DFT results

Calculations on trigonal Nb4W2Mo3 [P-3m1] with r2SCAN yield an atomic volume of 16.6 Å3/atom.

Calculations on monoclinic AuTe2Br [Cm] with r²SCAN+rVV10 yield a volume-specific absorption cross-section σ_abs/V of a small sphere in H₂O (400–700 nm) of 16 μm²/μm³ and a volume-specific absorption cross-section σ_abs/V of a small sphere in H₂O (700–1350 nm) of 2.4 μm²/μm³.

With r²SCAN+rVV10, we obtain for C38H24Co2N6O10 [P-1] a total magnetic moment per atom of 0.04 Bohr magnetons per atom.

Calculations on monoclinic CaYCo [C2/m] with r2SCAN yield a mean Bader basin volume V_Bader of Ca of 19.7 Å³, a mean Bader basin volume V_Bader of Y of 33.1 Å³ and a mean Bader basin volume V_Bader of Co of 29.3 Å³.

Calculations on CsTlCoCl6 [C2] with r²SCAN+U+rVV10 yield a density-of-states mass of conduction electrons of 1.8 m0, an effective density of states for electrons at room temperature of 5.9e+19 cm⁻³, a separation between the lowest conduction band and the next one of the same spin of 0.09 eV, a hole effective mass of 13 m0, a m_dh* of 9.7 m0 and a valence band effective density of states N_v at room temperature of 7.5e+20 cm⁻³.

Calculations on hexagonal CaPtAl9 [P6_3/mmc] with r2SCAN yield a 3d-projected local density of states at the Fermi level per eV per calcium atom of 0.26, a 5d-projected local density of states at the Fermi level per eV per platinum atom of 0.13 and a 3p-projected local density of states at the Fermi level per eV per aluminum atom of 0.20.

Calculations on tetragonal NiRhPt2 [P4/mmm] with r2SCAN yield a magnetic moment on the nickel atom of 1.03 μ_B, a magnetic moment on the rhodium atom of 0.97 μ_B and a magnetic moment on the platinum atom of 0.45 μ_B.

With r2SCAN, we obtain for SrAgAu2Al2 [P-3m1] an Ag 4d PDOS per atom integrated over occupied states of 9.8, an occupied Ag 4d band center relative to the Fermi level of -5.34 eV, an Au 5d PDOS per atom integrated over occupied states of 9.6, an occupied Au 5d band center relative to the Fermi level of -5.30 eV, an Al 3p PDOS per atom integrated over occupied states of 2.6 and an occupied Al 3p band center relative to the Fermi level of -3.25 eV.

Calculations on monoclinic RbBi [P2_1/c] with r²SCAN+rVV10 shifted to the HSE06 gap yield a 589 nm refractive index along an indicatrix axis inclined at 27° to a of 2.88, a n (λ = 589 nm, E at 51° to c) of 3.47 and a refractive index n_b at 589 nm of 3.79.

Calculations on triclinic CaFeV(P2O7)2 [P1] with r²SCAN+U yield a single-crystal elastic constant C11 of 141 GPa, a single-crystal elastic constant C12 of 45.5 GPa, a single-crystal elastic constant C13 of 32.0 GPa, a single-crystal elastic constant C22 of 155 GPa, a single-crystal elastic constant C23 of 46.0 GPa and a single-crystal elastic constant C33 of 86.3 GPa.

Calculations on cubic terbium hexaboride (TbB6) [Pm-3m] with r2SCAN yield a plasma energy ħω_p of 6.00 eV, an RMS Fermi velocity of 11.1 ×10⁵ m/s and a bulk resistivity × electron mean free path of 15.8 ×10⁻¹⁶ Ω m².

With r2SCAN, we obtain for Ni2CuGa [Pmmn] a 3d-projected local density of states at the Fermi level per eV per nickel atom of 0.51, a 3d-projected local density of states at the Fermi level per eV per copper atom of 0.13, a 4s-projected local density of states at the Fermi level per eV per gallium atom of 0.045 and a 4p-projected local density of states at the Fermi level per eV per gallium atom of 0.30.